Simulation summary

Cu-Au-In compound Cu<sub>2</sub>Au<sub>6</sub>In [Immm, No. 71] by HISS → density of states within about 0.4 eV of the Fermi level 0.236 states/eV per atom
full-Heusler TiNi<sub>2</sub>Sn, substitutional Ta impurity at the Ti site (TaTi), on 1 of 8 sublattice sites by optPBE-vdW → density of states within about 0.4 eV of the Fermi level 0.659 states/eV per atom
TiPt4Se10 [P-3m1] by r2SCAN+D3(BJ)-ATM → density of states within about 0.4 eV of the Fermi level 0.222 states/eV per atom
NbTi2Si2C5 [P3m1], Sb substituting for Si (site 1 of 2), 1 in 8 by GGA-PBEsol → density of states within about 0.4 eV of the Fermi level 0.338 states/eV per atom
tetragonal Nb<sub>4</sub>N<sub>3</sub>, substitutional Ce impurity at the Nb site (CeNb) (4-fold site), 5% Ce doping by r²SCAN → density of states within about 0.4 eV of the Fermi level 0.448 states/eV per atom
L12 NbRu3 [Pm-3m] by MS1 → density of states within about 0.4 eV of the Fermi level 1.060 states/eV per atom
Mn6Al19Ga [Cm] by BEEF-vdW → density of states within about 0.4 eV of the Fermi level 0.510 states/eV per atom, spin polarisation near the Fermi level 1.97 %, largest spin moment on one atom 1.469 μB
titanium vanadium aluminum carbide Ti<sub>4</sub>VAl<sub>2</sub>C<sub>3</sub> [R-3m, No. 166], substitutional B impurity at the C site (B<sub>C</sub>) (next to 3 Ti and 3 V), on 1 of 12 sublattice sites by v2-sregTM → density of states within about 0.4 eV of the Fermi level 0.382 states/eV per atom
Hf<sub>2</sub>Nb<sub>4</sub>CN<sub>5</sub> [P3m1, No. 156], neutral Nb vacancy defect (VNb) (site 4 of 4), 48 atoms per supercell by HSE06 → density of states within about 0.4 eV of the Fermi level 0.216 states/eV per atom
La2Ir4CuGa3 [P-4m2], neutral Ir vacancy (site 1 of 3), 30-atom cell by r²SCAN → density of states within about 0.4 eV of the Fermi level 0.463 states/eV per atom
strontium rhodium iridium germanide SrRhIrGe<sub>2</sub> [I-4m2, No. 119] by rSCAN → density of states within about 0.4 eV of the Fermi level 0.289 states/eV per atom
Zr-Pd-Au compound Zr<sub>2</sub>PdAu<sub>3</sub> [P4mm, No. 99], neutral Zr antisite on the Au site (ZrAu) (next to 5 Au and 5 Zr), 24 atoms per supercell by r²SCAN → density of states within about 0.4 eV of the Fermi level 0.616 states/eV per atom